{"formula": "NNi3", "sg": "P6322", "xc": "r2SCAN", "elongation of the equilibrium morphology": 1.05, "Wulff shape flatness": 1, "Wulff area fraction of the main facet family [%]": 42, "weighted surface energy of the Wulff shape [J/m²]": 1.78, "E_f of a 5 nm nanoparticle [eV/atom]": 0.160, "sphericity Ψ of the equilibrium particle shape": 0.96}
{"formula": "Co8Cu", "sg": "I4/mmm", "xc": "r2SCAN", "elongation of the equilibrium morphology": 1.03, "Wulff shape flatness": 1, "Wulff area fraction of the main facet family [%]": 47, "weighted surface energy of the Wulff shape [J/m²]": 2.36, "E_f of a 5 nm nanoparticle [eV/atom]": 0.256, "sphericity Ψ of the equilibrium particle shape": 0.95}
{"formula": "ZrSi2O6", "sg": "C2/c", "xc": "r2SCAN", "elongation of the equilibrium morphology": 1.203, "Wulff shape flatness": 1.04, "Wulff area fraction of the main facet family [%]": 43, "weighted surface energy of the Wulff shape [J/m²]": 0.99, "E_f of a 5 nm nanoparticle [eV/atom]": -3.121, "sphericity Ψ of the equilibrium particle shape": 0.86}
{"formula": "Cd3ZnSe4", "sg": "P-43m", "xc": "r²SCAN+rVV10", "elongation of the equilibrium morphology": 1, "Wulff shape flatness": 1, "Wulff area fraction of the main facet family [%]": 96, "weighted surface energy of the Wulff shape [J/m²]": 0.487, "E_f of a 5 nm nanoparticle [eV/atom]": -0.636, "sphericity Ψ of the equilibrium particle shape": 0.92}
{"formula": "C2Cl5Y4", "sg": "C2/m", "xc": "r²SCAN+rVV10", "elongation of the equilibrium morphology": 1.87, "Wulff shape flatness": 1.207, "Wulff area fraction of the main facet family [%]": 39, "weighted surface energy of the Wulff shape [J/m²]": 0.49, "E_f of a 5 nm nanoparticle [eV/atom]": -1.824, "sphericity Ψ of the equilibrium particle shape": 0.82}
{"formula": "AlCTi2 MAX phase", "xc": "r2SCAN", "elongation of the equilibrium morphology": 1.09, "Wulff shape flatness": 1, "Wulff area fraction of the main facet family [%]": 40, "weighted surface energy of the Wulff shape [J/m²]": 2.20, "E_f of a 5 nm nanoparticle [eV/atom]": -0.546, "sphericity Ψ of the equilibrium particle shape": 0.93}
{"formula": "OSc3", "sg": "P6322", "xc": "r2SCAN", "remark": "with most of the surface rearranged", "elongation of the equilibrium morphology": 1.16, "Wulff shape flatness": 1, "weighted surface energy of the Wulff shape [J/m²]": 1.21, "E_f of a 5 nm nanoparticle [eV/atom]": -1.402, "sphericity Ψ of the equilibrium particle shape": 0.94, "{0001} Wulff area fraction [%]": 10.1}
{"formula": "PTeZr2", "sg": "R3m", "xc": "r2SCAN", "elongation of the equilibrium morphology": 1, "Wulff shape flatness": 1.254, "Wulff area fraction of the main facet family [%]": 88, "weighted surface energy of the Wulff shape [J/m²]": 0.79, "E_f of a 5 nm nanoparticle [eV/atom]": -1.145, "sphericity Ψ of the equilibrium particle shape": 0.83}
{"formula": "Ba2HfO4", "sg": "I4/mmm", "xc": "r2SCAN", "elongation of the equilibrium morphology": 1, "Wulff shape flatness": 1.598, "Wulff area fraction of the main facet family [%]": 44, "weighted surface energy of the Wulff shape [J/m²]": 0.85, "E_f of a 5 nm nanoparticle [eV/atom]": -3.298, "sphericity Ψ of the equilibrium particle shape": 0.86}
{"formula": "CoScSn", "sg": "Pnma", "xc": "r2SCAN", "elongation of the equilibrium morphology": 1.16, "Wulff shape flatness": 1.12, "Wulff area fraction of the main facet family [%]": 37, "weighted surface energy of the Wulff shape [J/m²]": 1.323, "E_f of a 5 nm nanoparticle [eV/atom]": -0.254, "sphericity Ψ of the equilibrium particle shape": 0.93}
{"formula": "OZr2", "sg": "P312", "xc": "r2SCAN", "elongation of the equilibrium morphology": 1, "Wulff shape flatness": 1.06, "Wulff area fraction of the main facet family [%]": 40, "weighted surface energy of the Wulff shape [J/m²]": 1.758, "E_f of a 5 nm nanoparticle [eV/atom]": -1.733, "sphericity Ψ of the equilibrium particle shape": 0.94}
{"formula": "antiperovskite Ca3SnO", "sg": "Pm-3m", "xc": "r2SCAN", "remark": "with most of the surface rearranged", "elongation of the equilibrium morphology": 1, "Wulff shape flatness": 1, "Wulff area fraction of the main facet family [%]": 51, "weighted surface energy of the Wulff shape [J/m²]": 0.976, "E_f of a 5 nm nanoparticle [eV/atom]": -1.638, "sphericity Ψ of the equilibrium particle shape": 0.96}
{"formula": "CuKTe3Ti", "sg": "P21/m", "xc": "r²SCAN+rVV10", "elongation of the equilibrium morphology": 1.05, "Wulff shape flatness": 1.04, "Wulff area fraction of the main facet family [%]": 27, "weighted surface energy of the Wulff shape [J/m²]": 0.375, "E_f of a 5 nm nanoparticle [eV/atom]": -0.723, "sphericity Ψ of the equilibrium particle shape": 0.92}
{"formula": "La2MgNiO6", "sg": "R-3", "xc": "r²SCAN+U", "elongation of the equilibrium morphology": 1, "Wulff shape flatness": 1.011, "Wulff area fraction of the main facet family [%]": 48, "weighted surface energy of the Wulff shape [J/m²]": 1.41, "E_f of a 5 nm nanoparticle [eV/atom]": -2.699, "sphericity Ψ of the equilibrium particle shape": 0.92}
{"formula": "Hg2InBi5", "sg": "Cm", "xc": "r²SCAN+rVV10", "elongation of the equilibrium morphology": 1.02, "Wulff shape flatness": 1.017, "Wulff area fraction of the main facet family [%]": 24, "weighted surface energy of the Wulff shape [J/m²]": 0.43, "E_f of a 5 nm nanoparticle [eV/atom]": 0.197, "sphericity Ψ of the equilibrium particle shape": 0.96}
{"formula": "Ge3Hf3Ta2", "sg": "P63/mcm", "xc": "r2SCAN", "elongation of the equilibrium morphology": 1.01, "Wulff shape flatness": 1, "Wulff area fraction of the main facet family [%]": 41.9, "weighted surface energy of the Wulff shape [J/m²]": 2.07, "E_f of a 5 nm nanoparticle [eV/atom]": -0.369, "sphericity Ψ of the equilibrium particle shape": 0.95}
{"formula": "Ag2Gd", "sg": "I4/mmm", "xc": "r2SCAN", "elongation of the equilibrium morphology": 1.16, "Wulff shape flatness": 1, "Wulff area fraction of the main facet family [%]": 34, "weighted surface energy of the Wulff shape [J/m²]": 1.08, "E_f of a 5 nm nanoparticle [eV/atom]": -0.060, "sphericity Ψ of the equilibrium particle shape": 0.93}
{"formula": "UAuSb2", "sg": "P4/nmm", "xc": "r²SCAN+rVV10", "elongation of the equilibrium morphology": 1.05, "Wulff shape flatness": 1, "weighted surface energy of the Wulff shape [J/m²]": 1.04, "E_f of a 5 nm nanoparticle [eV/atom]": -0.281, "sphericity Ψ of the equilibrium particle shape": 0.97, "{001} Wulff area fraction [%]": 1.7}
{"formula": "BiSbO4", "sg": "Pnna", "xc": "r²SCAN+rVV10", "elongation of the equilibrium morphology": 1.04, "Wulff shape flatness": 1.07, "Wulff area fraction of the main facet family [%]": 33, "weighted surface energy of the Wulff shape [J/m²]": 1.16, "E_f of a 5 nm nanoparticle [eV/atom]": -1.459, "sphericity Ψ of the equilibrium particle shape": 0.91}
{"formula": "BiIn2Sb", "sg": "P-4m2", "xc": "r²SCAN+rVV10", "elongation of the equilibrium morphology": 1.02, "Wulff shape flatness": 1, "weighted surface energy of the Wulff shape [J/m²]": 0.495, "E_f of a 5 nm nanoparticle [eV/atom]": 0.027, "sphericity Ψ of the equilibrium particle shape": 0.94}
{"formula": "Ba4Nb2O12W", "sg": "R3m", "xc": "r2SCAN", "elongation of the equilibrium morphology": 1}
{"formula": "Ba2In", "sg": "Pnma", "xc": "r²SCAN+rVV10", "elongation of the equilibrium morphology": 1.1, "Wulff shape flatness": 1.047, "Wulff area fraction of the main facet family [%]": 23, "weighted surface energy of the Wulff shape [J/m²]": 0.53, "E_f of a 5 nm nanoparticle [eV/atom]": -0.255, "sphericity Ψ of the equilibrium particle shape": 0.96}
{"formula": "cristobalite-type BPO4", "sg": "I-4", "xc": "r2SCAN", "elongation of the equilibrium morphology": 1.18, "Wulff shape flatness": 1, "Wulff area fraction of the main facet family [%]": 59, "weighted surface energy of the Wulff shape [J/m²]": 0.87, "E_f of a 5 nm nanoparticle [eV/atom]": -2.404, "sphericity Ψ of the equilibrium particle shape": 0.899}
{"formula": "InMnO3", "sg": "P63/mmc", "xc": "r2SCAN", "elongation of the equilibrium morphology": 1.56, "Wulff shape flatness": 1, "Wulff area fraction of the main facet family [%]": 52, "weighted surface energy of the Wulff shape [J/m²]": 1.14, "E_f of a 5 nm nanoparticle [eV/atom]": -1.858, "sphericity Ψ of the equilibrium particle shape": 0.91}